Formula; Symmetry; Case; Method; Remark; Result
CoFe₁₅; Pm3̄m; neutral interstitial helium (Heᵢ), 32-atom simulation cell, Fe-rich chemical potentials; r2SCAN+rVV10; doubtful: it includes the strain energy of another functional's geometry; E_form 4.2 eV
LaAt₃; Cmcm; -; PET-MAD-S 1.6+D3(BJ) (machine-learned potential); -; "Voigt–Reuss–Hill shear modulus 11.95 GPa; VRH-averaged elastic modulus E 30.90 GPa; Hill-averaged Poisson ratio 0.293"
Zn₂YGe₂; Cmcm; -; r2SCAN meta-GGA; -; "unit-cell parameter a 3.982 Å; unit-cell parameter b 23.20 Å; cell parameter along the c axis 3.975 Å; density ρ 6.600 g/cm3; average distance from each atom to its closest neighbor 2.708 Å; min. internuclear distance 2.580 Å"
Cd2Zn2S3Te; P3m1; Bi substituting for Te (next to 1 Cd and 3 Zn), 1 in 6; HSE06 hybrid DFT; doubtful: it includes the strain energy of another functional's geometry; energy of substitution 2.1 eV
ScNaK₂F₆ (100); I4/m; 8.9 Å thin film; r2SCAN+D3(BJ); -; surface formation energy 0.8 J/m²
InGa6AlP8; P1; neutral P vacancy (site 6 of 8), 32-atom cell; r2SCAN meta-GGA; -; "mean radial displacement of the defect's first coordination shell (positive outward) -0.192 Å; maximum host-atom displacement 0.662 Å"
Ga₃PdSc₄; P4/mmm; neutral vacancy on the scandium sublattice (VSc) (14-fold site), calculated in a cell of 32 atoms; DFT (PBEsol); -; electronic density of states near the Fermi level (within about 0.4 eV) 0.577 states/eV per atom
CrPd14Te; P4/mmm; neutral Pd vacancy (site 1 of 5), 32-atom cell, from the pure elements; r2SCAN+rVV10; -; E_form 1.6 eV
AlRuTi₄N₂ (112̄0); P6̄m2; 5.9 Å thin film; r2SCAN meta-GGA; -; "average distance from each atom to its closest neighbor 2.150 Å; film thickness t from the outermost nuclear positions 4.353 Å; min. internuclear distance 1.914 Å"
FeTi₂ (110); I4/mmm; 6.3 Å thin film; rMS-RPBEl; doubtful: it includes the strain energy of another functional's geometry; surface formation energy 2.1 J/m²
Al₄RhIr; C2/m; -; HSE06 hybrid DFT; doubtful: it includes the strain energy of another functional's geometry; E_form -0.9 eV per atom
Hf2PdH2; I4/mmm; (101) surface, 6.1 Å film; HSE06 hybrid DFT; doubtful: it includes the strain energy of another functional's geometry; surface formation energy 1.9 J/m²
C15b Ni₄YMg; -; neutral nickel on the yttrium site (NiY), calculated in a cell of 24 atoms; r2SCAN meta-GGA; -; "mean radial displacement of the defect's first coordination shell (positive outward) -0.104 Å; maximum host-atom displacement 0.270 Å"
Ga2Al6As5Sb3; Cm; neutral Ga vacancy (next to 2 As and 2 Sb), 32-atom cell; r2SCAN meta-GGA; -; "mean radial displacement of the defect's first coordination shell (positive outward) -0.191 Å; maximum host-atom displacement 0.338 Å"
Cs2TlSb; P21/m; -; PET-MAD-S 1.6 (machine-learned potential); -; E_form -0.5 eV per atom
AlNi₅; Pmmn; -; SevenNet-0 (machine-learned potential); -; "Voigt–Reuss–Hill shear modulus 70.29 GPa; VRH-averaged elastic modulus E 189.2 GPa; Hill-averaged Poisson ratio 0.346; isotropic aggregate VP 6.097 km s⁻¹; speed of sound (shear waves, polycrystal) 2.960 km s⁻¹; Debye temperature from elastic constants 444.5 K"
Ca3Bi3As2PSeS2; P1; -; DFT (PBEsol); doubtful; static dielectric constant ε0 32
ScMnGe; P4/nmm; -; r2SCAN meta-GGA; doubtful; "elastic tensor component C44 65.20 GPa; Hill-averaged Poisson ratio 0.203; isotropic aggregate VP 5.852 km s⁻¹; speed of sound (shear waves, polycrystal) 3.573 km s⁻¹; Debye temperature from elastic constants 449.4 K"
Hg2Zn2SeTe3; P3m1; (11-20) surface, 8.7 Å film; DFT (PBEsol); -; surface formation energy 0.2 J/m²
Sc2RuIr; Fm-3m; -; r2SCAN meta-GGA; -; volume 16 A^3/atom
silver(II) trifluoromethanesulfonate (AgC₂S₂O₆F₆); P1̄; ultrathin sheet, layer count 1; r2SCAN+D3(BJ); -; electronic density of states near the Fermi level (within about 0.2 eV) 0.128 states/eV per atom
Pt₃IrSb₈; R3̄; bismuth substituting for antimony (BiSb) (next to 3 Pt and 1 Sb), Bi doping level: 6.25%; r2SCAN meta-GGA; -; electronic density of states near the Fermi level (within about 0.4 eV) 0.377 states/eV per atom
V₃NbS₈; Imm2; -; SevenNet-0 (machine-learned potential); doubtful: it includes the strain energy of another functional's geometry; mixing enthalpy with respect to P63/mmc NbS₂ and P63/mmc VS₂ 11.02 meV/atom
Sr3As2; Immm; (010) surface, 11.9 Å film; DFT (PBEsol); -; surface formation energy 0.4 J/m²